Calculated properties

DFT-PBEsol predicts that Mg2TiO4 (space group Imma) (at 8 GPa) has an atomic volume of 10 Å³ per atom.
PET-MAD-S 1.6 (machine-learned potential) gives Li2 Mg1 Se4 Si1 (space group I-42m, tetragonal) an E<sub>f</sub> of -1.1 eV/atom.
DFT (LDA) predicts that Ag1 Hf2 (space group Cmmm, orthorhombic) has an average DOS within approximately ±0.2 eV of the Fermi level of 1.247 states/eV per atom.
DFT-r2SCAN gives CdSn2Se3 (space group I4/mmm) an atomic volume of 26 Å³ per atom.
TASK gives Al4 Ge1 S10 Zr1 (space group Amm2, orthorhombic) ((100) biaxial strain, ε = +0.5%) a computed E<sub>g</sub>^dir of 1.351 eV.
PET-OMat-S+D3(BJ) (machine-learned potential) predicts that SnSSe (space group P63mc) (+3% biaxial strain in the (0001) plane, other dimensions held) has a total energy per atom referenced to zero strain of 18.65 meV per atom and an average in-plane normal stress (+ tensile, − compressive) of 3.752 GPa.
DFT-PBEsol gives Co1 Fe4 Ni15 (space group P4/mmm, tetragonal) (ε_[110] = -3%, uniaxial) an average transverse strain of 0.827 %.
HSE06+BSE predicts that Bi1 Br1 Cl1 O4 Sb1 Sr2 (space group Pm, monoclinic) (external pressure of 2 GPa) has an E<sub>b</sub> (lowest direct exciton) of 0.718 eV, a photon energy of the first optically allowed exciton resonance of 4.060 eV and a refractive index at 589 nm including excitonic effects of 2.157.
HSEsol predicts that Al1 Bi3 Ni12 (space group P4/mmm, tetragonal) has an atomic volume of 12 Å³ per atom.
DFT (LDA) predicts that Li1 Pd2 Zn1 (space group Fm-3m, cubic) has an E<sub>f</sub> of -0.6 eV/atom.
DFT-r2SCAN gives MgIn2HfO6 (space group R-3) (-0.5% uniaxial strain along [1-100]) (remark: doubtful) a harmonic average of the effective mass of holes over crystal directions of 1.641 m₀.
DFT-r2SCAN gives Sc8Te3Se (space group Amm2) an atomic volume of 22 Å³ per atom.
DFT-r2SCAN predicts that WIr2Ga (space group P4/mmm) has a Debye temperature from elastic constants of 374.0 K.
WC predicts that Fe6GaTl (space group P4/mmm) (remark: doubtful: it includes the strain energy of another functional's geometry) has an E<sub>f</sub> of 0.2 eV/atom.
SCAN0 predicts that Lu1 N2 Y1 (space group P-3m1, trigonal) ((0001) biaxial strain, ε = -1.2%) has a computed E<sub>g</sub>^dir of 2.460 eV.
DD-PBE0 gives YZrNO2 (space group I212121) (at 4 GPa) a computed E<sub>gap</sub> of 3.5 eV.
PET-OMAD-S+D3(BJ) (machine-learned potential) gives Br2 Cs1 H1 (space group I4/mcm, tetragonal) (sheared by +0.75% between the [110] and [001] axes) a total energy per atom referenced to zero strain of 0.033 meV per atom and a shear stress of 0.047 GPa.
PET-OMat-S (machine-learned potential) predicts that As6 Ga5 In2 Sb1 (space group R3m, rhombohedral) (remark: without LO-TO splitting) has a highest optical phonon frequency at Γ of 251 cm^-1.
DFT-r2SCAN gives Co1 Nb1 V4 (space group F-43m, cubic) (remark: doubtful) a G<sub>H</sub> of 54.93 GPa, a VRH Young's modulus of 149.4 GPa, a c<sub>11</sub> of 248.7 GPa, a c<sub>12</sub> of 142.1 GPa, a c<sub>44</sub> of 56.04 GPa and a Poisson's ratio (Hill) of 0.360.
DFT-HSE06 gives Hf3SnO8 (space group R-3m) a computed E<sub>g</sub>^dir of 4.747 eV.
MS0 gives Al1 Na1 S4 Si1 (space group I-4, tetragonal) (remark: doubtful) a harmonic average of the effective mass of holes over crystal directions of 1.967 m₀.
HSE06+D3 predicts that C1 O2 (space group P4<sub>2</sub>/mnm, tetragonal) has a bulk modulus B of 6 GPa. When C1 O2 (Pa-3) is measured, the bulk modulus is 6.35 GPa (150 K, adiabatic).
DFT (LDA) gives Li6 Ni1 (space group R-3m, rhombohedral) an average DOS within approximately ±0.2 eV of the Fermi level of 0.440 states/eV per atom.
DFT-PBEsol predicts that Hf2 Mn1 (space group C2/m, monoclinic) (remark: without LO-TO splitting) has a highest optical phonon frequency at Γ of 254 cm^-1.
DFT-r2SCAN predicts that Ru1 Sb1 (space group Pnma, orthorhombic) (+2.4% biaxial strain in (010), no Poisson relaxation) has an average DOS within approximately ±0.2 eV of the Fermi level of 0.911 states/eV per atom, a total energy per atom referenced to zero strain of 21.83 meV per atom and an average in-plane normal stress (+ tensile, − compressive) of 7.639 GPa.
EAM (force field) predicts that Fe7 Pt1 (space group Cmmm, orthorhombic) has a wavenumber of the lowest-lying optical phonon at the Brillouin zone centre (negative if imaginary) of 40.03 cm^-1.
GW (G0W0 from PBE) predicts that Ag1 F2 H1 (space group R-3m, rhombohedral) has a computed E<sub>gap</sub> of 4.6 eV.
DFT (LDA) gives zinc-blende Sn<sub>0.5</sub>Ge<sub>0.5</sub> an average DOS within approximately ±0.2 eV of the Fermi level of 0.020 states/eV per atom, a G<sub>H</sub> of 37.39 GPa, a VRH Young's modulus of 91.70 GPa, an energy difference ΔE with respect to the P21 phase of -89.04 meV per atom, a Poisson's ratio (Hill) of 0.226 and a Vickers hardness (empirical model) of 5.645 GPa.
PBEsol+D3(BJ) predicts that Ag3 Al2 Sr1 (space group P6/mmm, hexagonal) has a computed E<sub>gap</sub> of 0.0 eV.
GW (G0W0 from r²SCAN) gives C<sub>8</sub>H<sub>7</sub>BrO<sub>2</sub>Ru (space group P-1, triclinic) (external pressure of 2 GPa) a computed E<sub>gap</sub> of 4.6 eV.
SCAN gives Al2 Se4 Te1 (space group C2/m, monoclinic) (cell parameters taken from Ga<sub>2</sub>TeSe<sub>4</sub>) a harmonic average of the effective mass of holes over crystal directions of 0.754 m₀.
SevenNet-l3i5 (machine-learned potential) gives Cu1 Ni3 Pt6 Ru6 (space group Fmm2, orthorhombic) an E<sub>f</sub> of 0.0 eV/atom.